Calculated properties

formula & case & method & remark & stable charge from the valence band maximum to the conduction band minimum of GaN [e] \\
\hline
interfacial N dangling bond backed by three Ga, with H added, in Si$_3$N$_4$/GaN(1-100) & located in GaN, interface 2 at a distance of 1.1 Å & r2SCAN meta-GGA & one site in one model; shallow levels aren't counted; a lower structure may be missing & 0.00 \\
O on the N sublattice near the interface of an Al$_{0.25}$Ga$_{0.75}$N film pseudomorphic to GaN(0001) & depth 4.2 Å in the GaN, Ga-polar (0001) face against Al$_{0.25}$Ga$_{0.75}$N, interface 1 & HSE06 hybrid DFT & one site in one model; shallow levels aren't counted & 1 \\
H interstitial near where Al$_2$SiO$_5$ meets the (0001) face of GaN & interface 2: amorphous Al$_2$SiO$_5$ on the (000-1) N-terminated face of GaN, site 2.8 Å into the Al$_2$SiO$_5$, bonded to 1 O at q = +1, to 1 Al at q = -1 & HSE06 hybrid DFT & one site in one model; shallow levels aren't counted; its depth differs with its charge & 1 \\
O vacancy with added F near the interface of SiO$_2$ on the polar faces of GaN & N-face (000-1) GaN/a-SiO$_2$ interface 2, 1.4 Å into the SiO$_2$ & r2SCAN meta-GGA & one site in one model; shallow levels aren't counted & 1 \\
H interstitial near where HfO$_2$ meets the (0001) face of GaN & N-face (000-1) GaN/HfO$_2$ interface 2, 5.1 Å on the GaN side, bonded to 1 N in charge state +1, to 3 Ga in charge state -1 & r2SCAN meta-GGA & one site in one model; shallow levels aren't counted & 1 \\